DFT-PBEsol run on Zr2VTe4 in No. 2 finished: enthalpy of formation = -0.76 eV per atom
PET-OMat-S (machine-learned potential) run on UPb2 in No. 65 finished: B0 = 52 GPa
optB88-vdW run on CS2 in Pbcn finished: calculated direct band gap = 2.609 eV
DFT (r2SCAN) run on LiBiSi2O6 in No. 146 finished: volume per atom = 9.1 Å3/atom